Simulation summary

With r²SCAN, we obtain for PbSi5N8 (R-3m, No. 166) a mean electron mass of 0.30 electron masses.
With PBE+rVV10L, we obtain for Li3AsO4 (I4/mmm) a mean electron mass of 1.00 electron masses.
Calculations on ZnCdMgO3 (P21, No. 4) with mBJ yield a mean electron mass of 0.39 electron masses.
With GLLB-SC, we obtain for ZnSr2N2 (I4/mmm, No. 139) ((100) plane strained biaxially by +2%) a mean electron mass of 0.41 electron masses.
Calculations on GeBi2Sb2Te7 (P-3m1, No. 164) with rev-vdW-DF2 yield a mean electron mass of 0.13 electron masses.
With PBE+D3(BJ), we obtain for Bi3AsSe3Te3 (R3m) (remark: doubtful: the gap is so narrow that the bands may be inverted) a mean electron mass of 0.08 electron masses.
With PBE, we obtain for LaLuO3 (C2/m) (-0.75% uniaxial strain along [010]) a mean electron mass of 1.30 electron masses.
Calculations on K3RbSeTe4 (Ima2) with PBE (remark: doubtful) yield a mean electron mass of 1.15 electron masses.
With PBE, we obtain for BaCaZr2O6 (Amm2) a mean electron mass of 0.77 electron masses.
Calculations on ZnCd3Se4 (Pm, No. 6) (+1.6% uniaxial deformation along [100]) with PBEsol yield a mean electron mass of 0.06 electron masses.
With r²SCAN, we obtain for BaB2ZrO6 (R-3) a mean electron mass of 1.39 electron masses.
Calculations on wurtzite GaP (P63mc, No. 186) ((0001) plane strained biaxially by +1.5%) with r2SCAN+D3(BJ)-ATM yield a mean electron mass of 0.18 electron masses. Experiment gives GaP (F-43m) an electron mass of 0.25 m_e (n-type, cyclotron mass, B along [100], pulsed-field cyclotron resonance).
With r²SCAN, we obtain for Sr3GaPO7 (P63mc) a mean electron mass of 0.49 electron masses.
Calculations on GaInSSe (P-6m2, No. 187) with PBE+D3(BJ) yield a mean electron mass of 0.12 electron masses.
Calculations on ZnSn2S2Se (P3m1, No. 156) with PW91 yield a mean electron mass of 0.79 electron masses.
Calculations on Tl2BiAsSnS6 (P3, No. 143) with LDA yield a mean electron mass of 0.55 electron masses.
With PBE, we obtain for CdZnF4 (I41/amd) a mean electron mass of 0.37 electron masses.
With TPSS, we obtain for SnO2 (P6222, No. 180) a mean electron mass of 0.36 electron masses. Measurements on SnO2 (P42/mnm) find an electron mass of 0.3 m_e (density-of-states).
With PBE+D3(BJ), we obtain for Zn3MgO4 (Amm2, No. 38) (under biaxial strain of -3.6% in the (010) plane, other dimensions fixed) a mean electron mass of 0.25 electron masses.
Calculations on Te3MoO12 (P4/m, No. 83) with PBEsol yield a mean electron mass of 0.69 electron masses.
Calculations on SnPSe3 (P21/c, No. 14) with LDA (remark: doubtful: the k-points may have missed a band edge, or a crossing of bands) yield a mean electron mass of 0.48 electron masses.
Calculations on Pb2ZrTiO6 (Amm2) with PBE (remark: doubtful) yield a mean electron mass of 0.52 electron masses.
Calculations on 33R-SiC (+1.5% uniaxial deformation along [11-20]) with PBEsol (remark: doubtful: the result may have an error that comes from the set-up or the analysis) yield a mean electron mass of 0.44 electron masses. Experimentally, unstrained SiC (alpha, wurtzite, P63mc) has an electron mass of 0.6 m_e (300 K).
Calculations on AlTlH4 (I4/mcm, No. 140) (under biaxial strain of +4.5% in the (001) plane, other dimensions fixed) with PW91 (remark: doubtful: the gap is so narrow that the bands may be inverted) yield a mean electron mass of 0.31 electron masses.
With PW91, we obtain for HfZrSr2O6 (P4/mmm, No. 123) a mean electron mass of 0.51 electron masses.
Calculations on TlSbO3 (R-3, No. 148) (at the lattice parameters of BiSbO3) with PBEsol yield a mean electron mass of 0.74 electron masses.
Calculations on AlGaIn2Se6 (Cm, No. 8) with PBEsol yield a mean electron mass of 0.23 electron masses.
With GFN1-xTB (tight binding), we obtain for h-BN (P63/mmc) (+1% uniaxial strain along [11-20]) a mean electron mass of 0.72 electron masses.
Calculations on Ga3AlP4 (Amm2) (+2% biaxial strain in the (001) plane, other dimensions held) with PBE yield a mean electron mass of 0.11 electron masses.
With TPSS, we obtain for TiSiO4 (Imm2, No. 44) (remark: doubtful) a mean electron mass of 5.78 electron masses.
Calculations on MnBaO3 (R3m, No. 160) ((0001) plane strained biaxially by +4.5%) with PBEsol (remark: doubtful) yield a mean electron mass of 3.04 electron masses.
With GFN1-xTB (tight binding), we obtain for W2S3Se (P3m1, No. 156) (+1% uniaxial deformation along [11-20]) a mean electron mass of 0.59 electron masses.